Simulation summary

[transition-state theory on ωB97M-V//r2SCAN+rVV10] amorphous HfO2 with 6.7×10¹⁴ OH/cm², reaction C6H6N* + H2 → aniline + H* at a full inhibitor layer of aniline (bound by aniline + OH* → C6H6N* + H2O; 4.2 per nm²), 1.19 nm² cell, gas at 10 Pa (remark: r2SCAN+rVV10 missed its lab check on layers' densities and losses; a lower path may exist; one patch of a glass that a learned potential made; the loss may only thin the layer): log10 of the site-normalised net rate (s⁻¹) at 150 °C, parallel reactions not considered = -11.2, log10 of the site-normalised net rate (s⁻¹) at 250 °C, parallel reactions not considered = -8.1, log10 of the site-normalised net rate (s⁻¹) at 350 °C, parallel reactions not considered = -6.3, log10 of the site-normalised net rate (s⁻¹) at 450 °C, parallel reactions not considered = -5.1
[r²SCAN] non-crystalline InGaZnO4, O atom (bonded to 2 In and 1 Zn; 3.45 Å from the defect) at an O vacancy holding one H (charge +1; as H on metal; the missing O was bonded to 2 Ga and 2 Zn; nearest metals Zn at 1.7 Å, Ga at 1.7 Å, Ga at 2.3 Å, Zn at 2.6 Å and Zn at 3.6 Å) (remark: such values missed their lab check; a learned potential made the glass): NQCC C_Q for ¹⁷O = 4.36 MHz, η_Q = 0.66
[r2SCAN + defect scattering theory] elemental ruthenium (Ru) [P63/mmc, #194], substitutional Se impurity: direction-averaged residual resistivity per atomic percent in the dilute limit = 9.59 μΩ cm per at.%, a-axis residual resistivity per atomic percent in the dilute limit = 10.1 μΩ cm per at.%, Δρ_0,c per at.% in the dilute limit = 8.56 μΩ cm per at.%
[r2SCAN+rVV10] a-SiO2 surface at a coverage of 4.1 OH/nm², band of the umbrella of CH3 bonded to Si (one mode per cell) at the reacting site after the step O-H* + SiMe2(NMe2)2 → O-SiMe(NMe2)2* + CH4, 1.5 nm² cell (remark: not checked against measurements; one small patch, and a learned potential made the glass; the product may have lower forms): per-cell infrared absorption intensity for light polarized normal to the surface = 14 km/mol
[r2SCAN+rVV10] polar orthorhombic (Pca21) HfO2 with Ta on 6.25% of the cation sites and N on 3.12% of the anion sites, stress-free, one quasi-random Hf30Ta2O62N2 cell, uniform polarization reversal with oxygen crossing the cation planes, through Pbcm: average anion displacement relative to the cations = 0.687 angstrom, effective charge of an anion over its travel = -2.04 e
[r2SCAN+rVV10//rev-vdW-DF2] reaction MoH2Cp2* → MoH2(Cp)* + (Cp)* on Mo(110) precovered with 11.4 H per nm², 1.75 nm² cell (remark: the same calculation in rev-vdW-DF2 missed its lab check on clean surfaces' barriers; an adsorbed state may be short-lived): forward activation barrier from the adsorbed reactant = 0.02 eV
[r²SCAN] amorphous In-Ga oxide (In:Ga = 3:1), In atom (bonded to 5 O; to 6 O without the defect; 3.69 Å from the defect) at an O vacancy (charge 0; the missing O was bonded to 2 In and 1 Ga; nearest metals Ga at 1.6 Å, In at 2.2 Å, In at 2.6 Å, Ga at 3.0 Å and In at 3.6 Å) (remark: not checked against measurements; a learned potential made the glass; with the core hole its sign may differ): initial-state indium 1s core-electron binding energy minus its mean value in the film without defects = 0.10 eV, initial-state contribution to the In 1s binding energy shift, referenced to the same atom with no defect present = -0.10 eV
[harmonic transition-state theory on rev-vdW-DF2] bond scission of adsorbed BHI2 that gives BI2* and H* on copper (111) (remark: this method missed its lab check on barriers; only an estimate, as no saddle converged): decadic logarithm of the forward rate coefficient in s⁻¹ at 200 °C = 13.0, decadic logarithm of the forward rate coefficient in s⁻¹ at 300 °C = 13.1, decadic logarithm of the forward rate coefficient in s⁻¹ at 400 °C = 13.1, base-10 logarithm of the per-site reverse rate constant in s⁻¹ at 300 °C and unit coverages = 7.9, log10 of the reactive sticking probability at 300 °C = 0.0
[a mean-field microkinetic model on rev-vdW-DF2 (worse than guessing on published processes)] AB-type thermal ALD of Ir on Ir(111) (A = Ir(EtCp)(CO)2, B = N2H4), doses: 10 Pa for 2 s then 100 Pa for 10 s, with 5 s purges (remark: this model missed its lab check; the precursor already loosens a ligand as it lands; the model has no sink for the precursor's carbon, so any that stays limits growth; no sign that the precursor is stable; rests on which adsorbates are assumed to crowd each other; the precursor may go on decomposing, so the real window may end far lower; the film may be impure): high-temperature end of the ALD window for a scan from 50 to 400 °C = 400 °C
[harmonic transition-state theory on r2SCAN+rVV10//rev-vdW-DF2] the reaction Ta((CH3)3CN)(N(CH3)2)(NH)* → Ta((CH3)3CN)(NH)* + N(CH3)2* on N-terminated ε-TaN(10-11) (remark: the same calculation in rev-vdW-DF2 missed its lab check on barriers; the saddle has no imaginary mode on a rigid slab; the barrier may be too low, as DFT didn't follow the whole path): decadic logarithm of the forward rate coefficient in s⁻¹ at 200 °C = -0.9, decadic logarithm of the forward rate coefficient in s⁻¹ at 300 °C = 1.4, decadic logarithm of the forward rate coefficient in s⁻¹ at 400 °C = 2.9, base-10 logarithm of the per-site reverse rate constant in s⁻¹ at 300 °C and unit coverages = 4.6
[r2SCAN+rVV10] clean W(110) surface, inhibitor layer of CF3C2H4SH (bound by CF3C2H4SH → C3H4SF3* + ½ H2), 1.48 nm² cell, 0.7 molecules per nm² (remark: its electronic state is in doubt): mean S–W bond distance between adsorbate and surface = 2.43 angstrom, average Bader charge on each molecule's largest adsorbed fragment = -0.63 e, change in the cell's dipole moment from the uninhibited surface (positive if its positive end points outward) = 0.06 e Å
[r2SCAN+rVV10//rev-vdW-DF2] the reaction SiHCH3* → SiCH3* + H* on Ni/Si-terminated NiSi(111) (remark: the same calculation in rev-vdW-DF2 missed its lab check; the surface itself rearranges; the saddle is mainly another motion than the bond's breaking): forward activation barrier from the adsorbed reactant = 0.23 eV